Simulation summary

## bixbyite diindium trioxide, Cd replacing In, charge +1, spin 1, on the In site with 6 O at a mean 2.19 Å, about C2 symmetry, nucleus: In with 6 O at 2.12 to 2.29 Å, 2.29 Å from the atom with the most spin, mean of 2 alike
r²SCAN on HSE06 geometries results
remark: a lower, rearranged state exists
quadrupolar coupling constant C_Q of ¹¹⁵In: 172 MHz
site spin magnetisation (Voronoi-cell integration): -0.005 electrons